Computed values

Crystal & Symmetry & Theory & Bulk modulus [GPa] \\
\hline
VMn & Pm-3m & DFT-r2SCAN & 91 \\
La4CuMn3P3O4Te & Pmm2 & DFT-r2SCAN & 76 \\
monoclinic silver(II) oxide & - & DFT-r2SCAN & 76 \\
Ti3Mn3C & Fd-3m & DFT-PBEsol & 214 \\
AuIn3As2Te2 & P-42m & DFT-r2SCAN & 30 \\
NbWO4 & P-1 & DFT-r2SCAN & 270 \\
CoNi & P-6m2 & DFT-PBEsol & 238 \\
PbGe3Se4 & Pm-3m & r²SCAN+rVV10 & 61 \\